Calculated properties

r²SCAN+rVV10 gives SiMe2Cl2 adsorbed on bare Ru(0001) (non-dissociative adsorption, θ = 0.99 nm⁻²) (remark: at best metastable, as a reacted form is lower in r2SCAN+rVV10) a shortest bond from adsorbate Cl to surface Ru of 2.62 Å, a largest change in Si-Cl bond length on adsorption of 0.029 Å and a largest change in Si-C bond length on adsorption of -0.011 Å.

r²SCAN+rVV10 predicts that the SiCl<sub>4</sub>/RuAl(110) adsorption system with a bare substrate (non-dissociative adsorption, θ = 1.00 nm⁻²) (remark: at best metastable, as a reacted form is lower in r2SCAN+rVV10) has a shortest bond from adsorbate Cl to surface Ru of 2.61 Å and a largest change in Si-Cl bond length on adsorption of 0.026 Å.

rev-vdW-DF2 predicts that a cyclo[CH(SiCl<sub>2</sub>)CHCHCHCH] adsorbate on CsCl-type RuSi(110), Ru/Si-terminated has a shortest bond from adsorbate Cl to surface Ru of 2.62 Å, a shortest bond from adsorbate Si to surface Ru of 2.36 Å, a shortest bond from adsorbate Si to surface Si of 2.81 Å, a shortest bond from adsorbate C to surface Ru of 2.27 Å, a longest Cl-Si bond length within the adsorbate of 2.20 Å and a Si-C bond length within the adsorbate of 1.94 Å.

rev-vdW-DF2 gives HfCp2Cl2 adsorbed on bare RuO2(110) (non-dissociative adsorption, θ = 0.85 nm⁻²) (remark: at best metastable, as a reacted form is lower in r2SCAN+rVV10) a shortest bond from adsorbate Cl to surface Ru of 2.54 Å.